DFT results

With r²SCAN+rVV10, we obtain for Bi1 O6 Pb1 Sc1 (P4_2nm) a ΔEf of -1.81 eV atom⁻¹.

Calculations on Y5TaWO12 (P-1) with r2SCAN yield a ΔEf of -3.50 eV atom⁻¹.

Calculations on Ca2 O10 Pb1 Si2 Sn1 (P2_1/c) with r2SCAN yield a ΔEf of -2.57 eV atom⁻¹.

With r²SCAN+U, we obtain for Ba7Bi7O18 (P-1) a ΔEf of -2.12 eV atom⁻¹.

With r²SCAN+rVV10, we obtain for Ge1 Ru1 Sr1 (P4/nmm) a ΔEf of -0.52 eV atom⁻¹.

With r2SCAN, we obtain for Mg7 Se7 Te7 Tl1 Zn6 (R3) a ΔEf of -0.93 eV atom⁻¹.

With r2SCAN, we obtain for Ba2 Hf3 O10 S2 Sr4 (Cmce) a ΔEf of -3.35 eV atom⁻¹.

Calculations on Ba3 O2 Te1 (Cmcm) with r²SCAN+rVV10 yield a ΔEf of -2.57 eV atom⁻¹.